DFT results

Compound  Symmetry  System  Method  Remark  Result
TiN(111), with a full layer of O in the places of the next N, after adsorbing 12.9 F per nm²  -  removal of one surface atom as TiF2(g), 0.93 nm² cell  r²SCAN+rVV10  not checked against measurements; a rebuilt layer, which a real surface needn't reach; an upper bound  removal energy at the easiest site found, with any ligands taken from the surface 5.91 eV
interstitial H in amorphous InGaZnO4 of low density (5.24 g/cm³)  -  168-atom sample no. 6  DFT-r2SCAN  a learned potential made the glass; the activation energy is too high, to judge by measurements  Em (long-range, from the deepest site), q = +1 1.45 eV
a-Si3N4 with 4.3 NH2/nm² and 4.3 NH/nm²  -  trichloro(cyclopentadienyl)hafnium adsorbed on a full inhibitor layer of acetylacetone (enol) (bound by Hacac + NH2* → C5H7O2* + NH3; 3.4 per nm²), less one molecule per cell,, 1.16 nm² cell  transition-state theory on optB88-vdW//r²SCAN+rVV10  not checked against measurements; one patch of a glass that a learned potential made; the slab has a lower form; with estimated vibrations  activation energy for molecular desorption from the Arrhenius equation at 250 °C 1.11 eV; decadic logarithm of the molecular desorption rate constant in s⁻¹ at 150 °C 7.5; decadic logarithm of the molecular desorption rate constant in s⁻¹ at 250 °C 10.0; decadic logarithm of the molecular desorption rate constant in s⁻¹ at 350 °C 11.7
bare (010) surface of NiSi (space group Pnma, b < a and b < c)  -  surface Ni atom (bonded to 4 Si, and to Cl and W of the adsorbate; 0.3 Å above the adsorbate-free surface's top heavy atom) beside intact adsorbed WOCl4, coverage 0.89 per nm²  PBEsol ΔSCF on r²SCAN+rVV10 geometries  its lab check passed, but had no case like this; the thin slab distorts; the surface is metastable, as it has a lower form; its calibration, in a metal, may not carry over; at best metastable, as a reacted form is lower  nickel 2p3/2 electron binding energy below the Fermi level after calibration against a single experimental peak 852.97 eV
amorphous In-Ga-Zn oxide (In:Ga:Zn = 4:2:3)  -  Ga atom (bonded to 5 O; 2.33 Å from the defect) at interstitial H (charge +1; as a hydroxyl; nearest metals Ga at 2.3 Å, Zn at 2.4 Å, Ga at 2.8 Å, In at 3.1 Å and Zn at 3.2 Å)  LAK on r²SCAN geometries  such values missed their lab check; a learned potential made the glass  C_Q(⁷¹Ga) -14.3 MHz
zinc-blende GaAs  F-43m  B on Ga's site next to interstitial H, charge +1, atom: B with 4 As at 2.14 to 2.17 Å, part of the defect  PBEsol ΔSCF on r²SCAN geometries  such values missed their lab check, which had only other elements; one k-point can split like atoms by about 0.3 eV  B 1s XPS chemical shift vs. B on the Ga site (q = 0) 0.19 eV
diamond cubic Si  Fd-3m  interstitial Fe, charge 0, spin 1, about Td symmetry, nucleus: Si with 4 Si at 2.35 to 2.38 Å and 1 Fe at 2.74 Å, 2.74 Å from the atom with the most spin, mean of 6 alike  DFT-HSE06  -  integrated spin magnetization in the atom's Voronoi volume -0.041 electrons; Ns↑ − Ns↓ in the atom's PAW sphere 0.001 electrons; p contribution to the site's PAW-sphere spin magnetisation -0.013 electrons; integrated d spin density inside the atomic PAW sphere 0.001 electrons
amorphous oxide with a metal composition of In:Ga:Zn = 1:1:2  -  O atom (bonded to 3 In and 1 Zn; 2.97 Å from the defect) at an O vacancy holding one H (charge -1; as H on metal; the missing O was bonded to 2 In and 2 Zn; nearest metals In at 1.7 Å, Zn at 1.9 Å, Zn at 2.0 Å, Zn at 2.6 Å and Zn at 3.3 Å)  DFT-r2SCAN  not checked against measurements; a learned potential made the glass; it may ionize in a larger cell; metals trap two of the electrons, and in HSE06 such forms are almost never as stable as charge +1; includes a lasting rearrangement of the glass; without the cell's charged background, about 0.2 eV higher per unit of positive charge; with the core hole its sign may differ  initial-state O 1s core-level binding energy shift relative to the O average in the defect-free film 0.08 eV; O 1s binding energy shift in the initial-state approximation, relative to the same atom without the defect -0.17 eV
O-covered Mo(110) (0.50 ML, threefold sites, 2×1)  -  surface Mo atom (bonded to O and 10 Mo, and to O of the adsorbate; 1.1 Å below the adsorbate-free surface's top heavy atom; one of 2 alike) beside reacted SiMe3(OMe) (split into C3H9Si (on O) and CH3O (on Mo)), coverage 0.89 per nm²  RPBE ΔSCF on r²SCAN+rVV10 geometries  its lab check passed, but had no case like this; other products may be lower  molybdenum 3d5/2 electron binding energy below the Fermi level after calibration against a single experimental peak 228.11 eV; Mo 3d5/2 chemical shift referenced to the substrate's own Mo 3d5/2 line 0.21 eV
V_O defect in amorphous In-Zn oxide, In/Zn = 1/1  -  162-atom sample no. 5, Fermi level at the conduction band minimum, against ½O2  DFT-HSE06  a learned potential made the glass; not checked against measurements  minimum formation energy among the sites for charge 0 2.53 eV
a free-standing (110) film of 6 cation layers cut from tetragonal (P42/nmc) HfO2  -  indexed on a 3.6 × 3.6 × 5.2 Å cell, at +3% biaxial strain, bare, held to its symmetry  one-shot HSE06 on r²SCAN+rVV10 orbitals and geometries  not checked against measurements; keeps its phase only while its symmetry is held; the k-mesh can miss a band edge  ionisation potential averaged over the two faces 7.86 eV; EA (average of both surfaces) 2.95 eV; computed energy band gap (counting any surface states) 4.91 eV
titanium ruthenium germanide (TiRuGe)  Ima2  r2SCAN structure, axes c < a < b  PBEsol + Boltzmann transport with a constant mean free path  not checked against measurements  orbital magnetoresistance with the field perpendicular to the current (three-axis average, field × mean free path = 100 T nm) 1.7 %; orbital magnetoresistance with the field perpendicular to the current (three-axis average, field × mean free path = 1000 T nm) 42 %; three-axis-averaged longitudinal orbital magnetoresistance at Bλ = 100 T·nm 0.58 %; three-axis-averaged longitudinal orbital magnetoresistance at Bλ = 1000 T·nm 11 %